Simulation summary

Formula; Space group; System; Method; Remark; Result; measured
rhombohedral CdAl5Ag9; No. 146; -; r2SCAN+rVV10; -; mean density of states in a window of roughly ±0.4 eV centred on E_F 0.289 states/eV per atom; -
tetragonal Tl2NaKCl8; No. 82; -2% uniaxial strain along [100]; r²SCAN; -; cell volume per atom 28.4 A^3/atom; -
orthorhombic Al5CdIr6; No. 65; -; PET-MAD-S 1.6 (machine-learned potential); -; bulk elastic modulus 211 GPa; -
monoclinic C18H16S2; No. 14; -; r2SCAN+D3(BJ); -; electron effective mass 2.65 m₀; -
monoclinic RhNiCs2S4; No. 13; -; GGA-PBEsol; -; "mean density of states in a window of roughly ±0.4 eV centred on E_F 0.410 states/eV per atom; spin polarization near the Fermi level 41.56 %; largest local spin magnetic moment μ_spin 0.590 μ_B"; -
triclinic Cu13Pd2; No. 2; -1.5% biaxial strain in the (001) plane; MEAM (force field); -; "energy difference ΔE with respect to the unstrained lattice 3.025 meV atom⁻¹; half-trace of the in-plane stress tensor (compression negative) -2.767 GPa"; -
cubic Co6Hf2B; No. 225; -; WC; -; net magnetic moment μ 0.25 Bohr magnetons per atom; -
rhombohedral PtFe5Cr; No. 160; -; SevenNet-l3i5 (machine-learned potential); without LO-TO splitting; highest Γ-point phonon frequency 456 cm⁻¹; -
rock-salt CaO; Fm-3m; -; HSE06; -; "lattice parameter along the a axis 4.798 Å; crystallographic density D_x 3.372 g/cc; mean nearest-neighbour (NN) spacing 2.399 Å; shortest O–neighbor distance in the first coordination shell 2.399 Å; longest O–X distance (X = first-shell neighbor) 2.399 Å"; a = 4.8 Å (cF8), density = 3.4 g/cm³ (lime, cubic)
orthorhombic NiPtCoFe; No. 47; +0.5% biaxial strain in the (001) plane; GGA-PBEsol; -; "lattice parameter along the a axis 3.601 Å; lattice constant b 3.626 Å; unit cell dimension c 3.666 Å; crystallographic density D_x 12.79 g/cc; mean nearest-neighbour (NN) spacing 2.555 Å; shortest Fe–neighbor distance in the first coordination shell 2.555 Å"; -
orthorhombic GaPd6Zr; No. 38; +1.5% biaxial strain in the (001) plane; PET-OMAD-S (machine-learned potential); -; cell volume per atom 15.3 A^3/atom; -
cubic InRu2Pa; No. 225; +1.6% biaxial strain in the (001) plane; r²SCAN; without LO-TO splitting; highest Γ-point phonon frequency 165 cm⁻¹; -
monoclinic PtSn2HfS8; No. 12; -; rMS-RPBEl; -; formation energy from the elements -0.56 eV/atom; -
trigonal Pt2LaSrP2; No. 164; -2% biaxial strain in the (0001) plane; HSE06; -; computed energy gap 0.00 eV; -
trigonal AlGa7Se5S3; No. 156; -; HSE06+D3; -; computed minimum vertical band gap 2.283 eV; -
trigonal Zr2TaS2Se4; No. 156; -; rev-vdW-DF2; -; cell volume per atom 23.5 A^3/atom; -